At the r2SCAN level, monoclinic Al1 Cu1 Pt4 [No. 12] shows a ΔHf of -0.5 eV/atom. According to r2SCAN, monoclinic Re23 Si3 Ti3 [No. 8] has a magnetic moment per atom of 0.0 μB per atom. At the PBEsol level, hexagonal Al6 Be2 Ru3 Sc1 [No. 191] shows a ΔHf of -0.5 eV/atom. At the r2SCAN level, orthorhombic Se4 Te2 W3 [No. 63] shows a volume of 24 Å3/atom. According to r2SCAN, Mg12Pt8Zn5 [R3m] has a ΔHf of -0.6 eV/atom. According to r2SCAN, Ti3B27O9N25 [P1] has a shear elastic modulus of 77 GPa and an elastic modulus (E) of 189 GPa. According to r2SCAN+rVV10, hexagonal Cs1 Nb1 Se2 [No. 194] has a ΔHf of -1.1 eV/atom. According to evGW0 from r2SCAN, orthorhombic ordered Mg0.75Zn0.25O [No. 65] has an evGW0 direct band gap of 6.25 eV.